Crystal	Symmetry	Functional	Electron Frohlich coupling	Electron polaron binding [meV]	Electron polaron mass [m_e]	Hole Frohlich coupling	Hole polaron binding [meV]	Hole polaron mass [m_e]
SrZnAsO	No. 164	DFT (r2SCAN)	0.535	25	0.18	0.941	44	0.74